DFT results

Within DD-r²SCANH with spin-orbit coupling, Cs3As2Cl9 (R3m) is found to have an excess of the least direct gap over the band gap by DD-r2SCANH of 0.42 eV.
Within DD-r²SCANH with spin-orbit coupling, NaBiO2 (C2/c) is found to have an excess of the least direct gap over the band gap by DD-r2SCANH of 0.00 eV.
RbTl(BF4)2 (R-3m) was studied in DD-r²SCANH with spin-orbit coupling, where its excess of the least direct gap over the band gap by DD-r2SCANH equals 0.55 eV.
Within DD-r²SCANH with spin-orbit coupling, PbIF (P4/nmm) is found to have an excess of the least direct gap over the band gap by DD-r2SCANH of 0.00 eV.
Within DD-r²SCANH with spin-orbit coupling, delafossite AgAlO2 (R-3m) is found to have an excess of the least direct gap over the band gap by DD-r2SCANH of 1.37 eV.
GaRhCl6 (Fdd2) was studied in DD-r²SCANH with spin-orbit coupling, where its excess of the least direct gap over the band gap by DD-r2SCANH equals 0.01 eV.
Within DD-r²SCANH with spin-orbit coupling, SrBeSi2N4 (P-62c) is found to have an excess of the least direct gap over the band gap by DD-r2SCANH of 0.00 eV.
Within DD-r²SCANH with spin-orbit coupling, scheelite-type BaMoO4 is found to have an excess of the least direct gap over the band gap by DD-r2SCANH of 0.00 eV.
Within DD-r²SCANH with spin-orbit coupling, UWO6 (R-3) is found to have an excess of the least direct gap over the band gap by DD-r2SCANH of 0.20 eV.
SrPbF4 (P4/nmm) was studied in DD-r²SCANH with spin-orbit coupling, where its excess of the least direct gap over the band gap by DD-r2SCANH equals 0.51 eV.
Within DD-r²SCANH with spin-orbit coupling, CsAuF6 (P3m1) is found to have an excess of the least direct gap over the band gap by DD-r2SCANH of 0.02 eV.
CsBi2F7 (Immm) was studied in DD-r²SCANH with spin-orbit coupling, where its excess of the least direct gap over the band gap by DD-r2SCANH equals 0.09 eV.
Within DD-r²SCANH, Mg4PCl5 (C2/m) is found to have an excess of the least direct gap over the band gap by DD-r2SCANH of 0.00 eV.
β-MgSO4 was studied in DD-r²SCANH, where its excess of the least direct gap over the band gap by DD-r2SCANH equals 0.06 eV.
rhombohedral NaAsF6 (R-3) was studied in DD-r²SCANH with spin-orbit coupling, where its excess of the least direct gap over the band gap by DD-r2SCANH equals 0.06 eV.
beta-Li3PO4 was studied in DD-r²SCANH, where its excess of the least direct gap over the band gap by DD-r2SCANH equals 0.13 eV.
Tl3TaSe4 (I-43m) was studied in DD-r²SCANH with spin-orbit coupling, where its excess of the least direct gap over the band gap by DD-r2SCANH equals 0.11 eV.
Within DD-r²SCANH with spin-orbit coupling, SrB2O4 (Pbcn) is found to have an excess of the least direct gap over the band gap by DD-r2SCANH of 0.10 eV.
Within DD-r²SCANH with spin-orbit coupling, CuCdI3 (P-3m1) is found to have an excess of the least direct gap over the band gap by DD-r2SCANH of 0.47 eV.
Within DD-r²SCANH with spin-orbit coupling, Na2SnO2 (C2/m) is found to have an excess of the least direct gap over the band gap by DD-r2SCANH of 0.55 eV.
NaNbF6 (R-3) was studied in DD-r²SCANH with spin-orbit coupling, where its excess of the least direct gap over the band gap by DD-r2SCANH equals 0.00 eV.
Within DD-r²SCANH with spin-orbit coupling, CsLi2F3 (Cmc2_1) is found to have an excess of the least direct gap over the band gap by DD-r2SCANH of 0.00 eV.
La(OH)2Cl (P2_1/m) was studied in DD-r²SCANH with spin-orbit coupling, where its excess of the least direct gap over the band gap by DD-r2SCANH equals 0.00 eV.
Within DD-r²SCANH, Be4Al5B11O28 (P1) is found to have an excess of the least direct gap over the band gap by DD-r2SCANH of 0.00 eV.